compound & space group & functional & valence-band spin splitting Δ_v [meV] & valence-band spin-splitting constant [eV Å] & conduction-band spin splitting Δ_c [meV] & spin-splitting parameter α of the conduction band [eV Å] \\
\hline
LiTlCdTe₂ & C2/m, no. 12 & r2SCAN with spin–orbit coupling & 0.00 & 0.00 & 0.00 & 0.00 \\
LaAt₃ & Cmcm, no. 63 & r2SCAN with spin–orbit coupling & 0.00 & 0.00 & 0.00 & 0.00 \\